Computed values

## Cl_i in a-In-Ga-Zn-O (In:Ga:Zn = 1:4:1), at a site where it rests at charge -1 as a chloride ion, with Cl bonded to Ga at 2.37 Å, Ga at 2.40 Å, In at 2.93 Å, Fermi level at the conduction band minimum, against ½Cl2
r2SCAN results
remark: a learned potential made the glass; not checked against measurements; one site in one model; includes a lasting rearrangement of the glass
charged-state formation energy (q = -1): -0.26 eV

## NH2 adsorbed on Ru(0001) precovered with 0.6 cymene per nm², 1.59 nm² cell, cymene: p-cymene
RPBE//rev-vdW-DF2 results
remark: the same calculation in rev-vdW-DF2 missed its lab check on clean surfaces
energy of formation from NH3(g) and H2(g): -0.12 eV

## CCHCHCC adsorbed on the Rh (211) facet
rev-vdW-DF2 results
remark: this method missed its lab check
energy of formation from CH4(g) and H2(g): 4.92 eV

## CH2CH adsorbed on Mo(321)
r2SCAN+rVV10//rev-vdW-DF2 results
remark: the same calculation in rev-vdW-DF2 missed its lab check; some starts fell apart, so it may be short-lived
energy of formation from CH4(g) and H2(g): 0.87 eV

## Mo(PF3)5 adsorbed on Si-terminated hexagonal MoSi2(10-11)
RPBE//rev-vdW-DF2 results
remark: the same calculation in rev-vdW-DF2 missed its lab check
formation energy taking Mo(s), HF(g), PH3(g) and H2(g) as the reference states: -5.65 eV

## interstitial O in amorphous In-Ga-Zn oxide (In:Ga:Zn = 10:1:1), at a site where it rests at charge 0 as a peroxide ion, with O bonded to Zn at 2.10 Å, In at 2.28 Å, and O bonded to In at 2.18 Å, In at 2.19 Å, In at 2.37 Å, Fermi level at the conduction band minimum, against ½O2
r2SCAN results
remark: a learned potential made the glass; not checked against measurements, and a related check on crystals missed; one site in one model
charged-state formation energy (q = 0): 0.81 eV

## N on O's site in amorphous In-Ga oxide (In:Ga = 2:1), at an O site originally bonded to Ga at 1.87 Å, Ga at 1.92 Å, In at 2.24 Å, Fermi level at the conduction band minimum, against ½N2 and ½O2
HSE06 (relaxed in HSE06) results
remark: a learned potential made the glass; not checked against measurements, and a related check on crystals missed; one site in one model; may include the glass's own relaxation
charged-state formation energy (q = +1): 4.59 eV
charged-state formation energy (q = 0): 4.88 eV
charged-state formation energy (q = -1): 3.95 eV

## Rh(acac)(CO) adsorbed on Al/Rh-terminated RhAl(110), acac: acetylacetonate
optB88-vdW//rev-vdW-DF2 results
remark: the same calculation in rev-vdW-DF2 missed its lab check
formation energy taking Rh(s), CH4(g), H2O(g) and H2(g) as the reference states: 5.14 eV

## fluorine substituting for oxygen in amorphous indium gallium zinc oxide (In:Ga:Zn = 1:3:6), O site initially coordinated by four Zn (1.93, 1.98, 2.00, 2.11 Å), Fermi level at the CBM, chemical potentials from ½F2 and ½O2
HISS results
remark: a learned potential made the glass; not checked against measurements; one site in one model
charged-state formation energy (q = +1): -0.31 eV
charged-state formation energy (q = -1): 0.39 eV

## CH3C(C)OH adsorbed on the Ir (111) facet
rev-vdW-DF2 results
remark: this method missed its lab check
formation energy (gas-phase references: CH4, H2O, H2): 2.11 eV

## CH3C(O)2CHC(CH3)O adsorbed on the Cu (111) facet
r2SCAN+rVV10//rev-vdW-DF2 results
remark: the same calculation in rev-vdW-DF2 missed its lab check
formation energy (gas-phase references: CH4, H2O, H2): 6.05 eV

## F on O's site in amorphous In-Ga-Zn oxide (In:Ga:Zn = 1:2:1), at an O site originally bonded to Zn at 1.99 Å, In at 2.16 Å, Ga at 2.18 Å, In at 2.23 Å, Fermi level at the conduction band minimum, against ½F2 and ½O2
r2SCAN results
remark: a learned potential made the glass; not checked against measurements; one site in one model
charged-state formation energy (q = +1): -1.22 eV

## chlorine substituting for oxygen in amorphous indium gallium zinc oxide (In:Ga:Zn = 3:1:1), O site originally coordinated by Zn (2.07 Å) and three In (2.12, 2.16, 2.22 Å), E_F at the CBM, referenced to ½Cl2 and ½O2
HSE06 (relaxed in HSE06) results
remark: a learned potential made the glass; not checked against measurements; one site in one model
charged-state formation energy (q = +1): 2.16 eV

## N on O's site in amorphous In-Zn oxide (In:Zn = 2:1), at an O site originally bonded to Zn at 1.87 Å, In at 2.04 Å, Zn at 2.05 Å, Fermi level at the conduction band minimum, against ½N2 and ½O2
DD-PBE0 results
remark: a learned potential made the glass; not checked against measurements, and a related check on crystals missed; one site in one model
charged-state formation energy (q = +1): 5.02 eV
charged-state formation energy (q = -1): 4.12 eV

## CHCCHC adsorbed on Ni/Si-terminated NiSi(010) (axes b < a < c)
optB88-vdW//rev-vdW-DF2 results
remark: the same calculation in rev-vdW-DF2 missed its lab check; the surface itself rearranges
energy of formation from CH4(g) and H2(g): 5.34 eV

## an O vacancy holding one H in amorphous In-Zn oxide (In:Zn = 1:3), mean over sites, Fermi level at the conduction band minimum, against ½O2 and ½H2
HSE06 results
remark: a learned potential made the glass; not checked against measurements; some of its traps are shallow in r2SCAN, and may ionise in a larger cell
charged-state formation energy (q = -1): 4.90 eV

## CHOH adsorbed on Si-terminated Mo3Si(110)
RPBE//rev-vdW-DF2 results
remark: the same calculation in rev-vdW-DF2 missed its lab check
formation energy (gas-phase references: CH4, H2O, H2): 2.23 eV

## O-site N dopant in a-InGaZnO4, O site originally coordinated by Zn (1.97 Å) and three In (2.06, 2.20, 2.21 Å), E_F at the CBM, referenced to ½N2 and ½O2
DD-PBE0 results
remark: a learned potential made the glass; not checked against measurements, and a related check on crystals missed; one site in one model
charged-state formation energy (q = +1): 7.06 eV
charged-state formation energy (q = -1): 3.38 eV

## Mo/N-terminated β-Mo2N(001) with adsorbed OH
RPBE//rev-vdW-DF2 results
remark: the same calculation in rev-vdW-DF2 missed its lab check
energy of formation from H2O(g) and H2(g): -0.53 eV

## cyclic fragment cyclo[C(CH)CCHCHCH] on the Si-terminated PtSi(011) slab (cell axes b < a < c)
optB88-vdW//rev-vdW-DF2 results
remark: the same calculation in rev-vdW-DF2 missed its lab check
energy of formation from CH4(g) and H2(g): 6.54 eV

## SiClCH2CHCH2 adsorbate on Ni-terminated δ-Ni2Si(100) (lattice axes b < a < c)
RPBE//rev-vdW-DF2 results
remark: the same calculation in rev-vdW-DF2 missed its lab check
formation energy with CH4(g), SiH4(g), HCl(g) and H2(g) as reference species: 1.68 eV

## F_i in a-In-Ga-Zn-O (In:Ga:Zn = 2:1:2), fluoride site at q = -1, bond lengths F–In 2.12 and 2.48 Å, F–Zn 2.39 Å, E_F at the CBM, referenced to ½F2
DD-PBE0 results
remark: a learned potential made the glass; not checked against measurements; one site in one model
charged-state formation energy (q = -1): -3.68 eV

## F_i in a-In-Ga-O (In:Ga = 1:1), fluoride bridging three In atoms when the charge is -1, In–F bonds 2.22 Å, 2.35 Å and 2.53 Å long, E_F at the conduction band bottom, F chemical potential taken from ½F2
DD-PBE0 results
remark: a learned potential made the glass; not checked against measurements; one site in one model
charged-state formation energy (q = -1): -3.14 eV

## SiHI on Si-terminated CoSi2(111)
r2SCAN+rVV10//rev-vdW-DF2 results
remark: the same calculation in rev-vdW-DF2 missed its lab check
formation energy (gas-phase references: SiH4, HI, H2): -1.94 eV

## O_i in a-Ga-Zn-O (Ga:Zn = 5:1), at a site where it rests at charge 0 as a peroxide ion, with O bonded to Ga at 1.84 Å, and O bonded to Ga at 1.87 Å, Ga at 1.93 Å, Fermi level at the conduction band minimum, against ½O2
HISS results
remark: a learned potential made the glass; not checked against measurements, and a related check on crystals missed; a single hole may be bound too weakly; one site in one model; a lower form of another sort isn't counted
charged-state formation energy (q = -1): -0.49 eV

## interstitial O in amorphous In-Ga oxide (In:Ga = 1:2), at a site where it rests at charge 0 as a peroxide ion, with O bonded to Ga at 1.97 Å, Ga at 1.99 Å, and O bonded to Ga at 2.13 Å, In at 2.23 Å, Fermi level at the conduction band minimum, against ½O2
HSE06 results
remark: a learned potential made the glass; not checked against measurements, and a related check on crystals missed; one site in one model
charged-state formation energy (q = 0): 1.15 eV
charged-state formation energy (q = -2): -0.84 eV

## Ru(acac)(CO) adsorbed on Ru/Si-terminated CsCl-type RuSi(110), acac: acetylacetonate
RPBE//rev-vdW-DF2 results
remark: the same calculation in rev-vdW-DF2 missed its lab check
formation energy taking Ru(s), CH4(g), H2O(g) and H2(g) as the reference states: 8.63 eV

## Hf(NH) adsorbed on Hf/N-terminated HfN(100)
RPBE//rev-vdW-DF2 results
remark: the same calculation in rev-vdW-DF2 missed its lab check; the program warned about an electronic state
formation energy, ΔE_form, using solid Hf, NH3 gas and H2 gas as references: 0.52 eV

## CH2C(O)CHC(C)O adsorbed on the Co (0001) facet
RPBE//rev-vdW-DF2 results
remark: the same calculation in rev-vdW-DF2 missed its lab check
formation energy (gas-phase references: CH4, H2O, H2): 9.09 eV

## fluorine substituting for oxygen in amorphous indium gallium zinc oxide (In:Ga:Zn = 2:2:1), O site with O–In bonds of 2.04, 2.06 and 2.07 Å before defect formation, ε_F at the CBM, μ = ½E(F2) and ½E(O2)
HSE06 results
remark: a learned potential made the glass; not checked against measurements; one site in one model
charged-state formation energy (q = +1): -0.89 eV
charged-state formation energy (q = -1): 0.48 eV

## Al(N(CH3)2)Cl on the Al-terminated Al3Ti(110) surface
RPBE//rev-vdW-DF2 results
remark: the same calculation in rev-vdW-DF2 missed its lab check
E_f [Al(s)/CH4(g)/NH3(g)/HCl(g)/H2(g) references]: -0.03 eV

## SiBrI/C54-TiSi2(111) (Si-terminated)
r2SCAN+rVV10//rev-vdW-DF2 results
remark: the same calculation in rev-vdW-DF2 missed its lab check; some starts fell apart, so it may be short-lived
formation energy with HBr(g), SiH4(g), HI(g) and H2(g) as reference species: -2.23 eV